MgNi₄P₃ (P4/mmm) by DFT (r2SCAN) => shear modulus of elasticity 57 GPa, Young's modulus 152 GPa
Zn₂SnON₂ (I4̄m2) by DFT (r2SCAN) => shear modulus of elasticity 61 GPa, Young's modulus 161 GPa
Ca₃Ta₂Nb₄O₁₂ (Pmm2) by DFT (r2SCAN) => shear modulus of elasticity 90 GPa, Young's modulus 229 GPa
Se₅S (P2/c) by r²SCAN+rVV10 => shear modulus of elasticity 9 GPa, Young's modulus 24 GPa